| formula | symmetry | system | method | remark | result |
|---|---|---|---|---|---|
| Cu2 Mo1 Ti3 | No. 123 | (110) facet, film thickness 4.4 Å | DFT (LDA) | - | electronic density of states near the Fermi level (within about 0.2 eV) 1.097 states/eV per atom |
| Co9 Mn1 V2 | No. 123 | - | PBEsol+DMFT | - | largest paramagnetic-state d-shell local moment at long times 1.782 μ_B; maximum short-time (τ = 0) d-shell moment 2.603 μ_B |
| Sr4Zn3F14 | P-62m | Cl substituting for F (site 4 of 4), 1 in 28 | GW (G₀W₀@r2SCAN) | - | calculated widest band gap in the vicinity of the Fermi level 8.652 eV; calculated energy gap between occupied and unoccupied states 8.652 eV |
| O13 Ta3 V3 | No. 8 | sulfur at the oxygen position (site 12 of 13), substituted fraction x = 1/26 | hybrid DFT (HSE06) | doubtful: the cells may differ in a second way, such as a distortion that only some of them made, so their differences needn't come from the stated change | calculated widest band gap in the vicinity of the Fermi level 2.229 eV; calculated energy gap between occupied and unoccupied states 2.229 eV |
| C1 Ga1 Hf2 | No. 166 | - | HISS | - | electronic density of states near the Fermi level (within about 0.4 eV) 0.223 states/eV per atom |
| C3 Cr1 Mo1 W1 | No. 156 | - | r2SCAN+rVV10 | - | electronic density of states near the Fermi level (within about 0.2 eV) 0.210 states/eV per atom |
| delafossite LaCuO2 | - | beryllium at the copper position, doped with 12.5% beryllium | DFT (r2SCAN) | - | a 3.879 Å; length of lattice vector c 16.53 Å; mean distance between the dopant and its 2 nearest neighbours 1.455 Å; change in average atomic volume -0.805 % |
| Ca1 Ga1 Ge1 Pd2 | No. 129 | neutral germanium-on-palladium antisite (4-fold site), 30-atom cell, chemical potentials of the pure elements | hybrid DFT (HSE06) | doubtful: it includes the strain energy of another functional's geometry | defect formation enthalpy ΔHf 1.14 eV |
| Co3Pt4Ni | I4/mmm | (100) surface, 5.7 Å film | hybrid DFT (HSE06) | doubtful: it includes the strain energy of another functional's geometry | specific surface energy 1.86 J m⁻² |
| B1 C1 V1 W1 | No. 6 | - | DFT (r2SCAN) | - | cell volume per atom 9.4 Å^3/atom |
| TiCrCo2 | P4/mmm | neutral Co-on-Ti antisite, 32-atom cell | DFT (LDA) | - | electronic density of states near the Fermi level (within about 0.4 eV) 1.077 states/eV per atom; degree of spin polarisation around EF 29.42 %; total magnetic moment per cell 34.52 μ_B; largest single-site spin moment (m_max) 2.152 μ_B |
| Fe5 Si1 | No. 10 | - | MACE-MPA-0 (machine-learned potential) | - | cell volume per atom 11.5 Å^3/atom |
| Cd2 S1 Te3 Zn2 | No. 6 | neutral tellurium-on-cadmium antisite (next to 1 S and 3 Te), 32-atom host supercell | DFT (r2SCAN) | - | average outward relaxation of the first-neighbor shell around the defect 0.141 Å; largest host-atom relaxation distance 0.587 Å |
| kesterite-type Cu2ZnGeTe4 | - | manganese at the germanium position, substituted fraction x = 1/4 | DFT (LDA) | doubtful: the moment doesn't fit the electron count, so bands are partly filled on this k-mesh | total magnetic moment per cell 3.394 μ_B; largest single-site spin moment (m_max) 3.969 μ_B |
| As4 Cd1 In2 Sn1 | No. 121 | gallium at the tin position, substituted fraction x = 1/4 | DFT (r2SCAN) | - | a 6.080 Å; length of lattice vector c 12.12 Å; mean distance between the dopant and its 4 nearest neighbours 2.474 Å; change in average atomic volume -1.623 % |
| Ta2 W5 | No. 166 | (0001) facet, film thickness 6.4 Å | EAM (force field) | - | specific surface energy 3.09 J m⁻² |